Relaxed structures from a DFT study of the gas-phase protolysis Ti(CH3)2Cp2 + CH3OH → Ti(CH3O)(CH3)Cp2 + CH4

They can include metastable forms and fragments. Learned potentials proposed many of the starting structures.

A free molecule (12 C, 16 H, 1 O and 1 Ti atoms, singlet), relaxed in ωB97X-D3(BJ):
30
pbc="F F F"
Ti -0.008 0.106 -0.077
C -1.241 0.757 1.559
H -2.323 0.802 1.354
H -0.907 1.758 1.872
H -1.081 0.067 2.404
C 2.127 -0.407 2.011
H 1.473 -0.433 2.903
H 2.396 -1.45 1.755
H 3.058 0.119 2.291
O 1.508 0.252 0.951
C 0.641 -2.177 -0.335
H 1.708 -2.402 -0.335
C -0.198 -2.109 0.802
H 0.1 -2.283 1.834
C -1.491 -1.729 0.371
H -2.362 -1.594 1.008
C -1.45 -1.549 -1.028
H -2.291 -1.265 -1.658
C -0.128 -1.829 -1.466
H 0.228 -1.793 -2.494
C -0.896 1.249 -1.997
H -1.723 0.823 -2.562
C -1.006 2.124 -0.898
H -1.932 2.488 -0.458
C 0.309 2.452 -0.467
H 0.566 3.064 0.396
C 1.223 1.782 -1.301
H 2.305 1.777 -1.185
C 0.486 1.012 -2.231
H 0.909 0.386 -3.015
